Computed values

With r2SCAN+U, we obtain for triclinic FeGeF6 (P-1, No. 2) an rms vibrational amplitude of F in the a direction at 298 K of 0.122 Å, a u_rms(F) along b at 298 K of 0.121 Å and a √⟨u_c²⟩ of F at 298 K of 0.122 Å.

With r²SCAN, we obtain for cubic Sc3TlB (Pm-3m, No. 221) a dω/dP of the highest-frequency phonon of 6.3 cm-1/GPa, a mode gamma of the highest-energy phonon of 1.12, a minimum of −∂ln ωi/∂ln V over modes with ωi ≥ 50 cm-1 of 0.3 and a B of 82 GPa.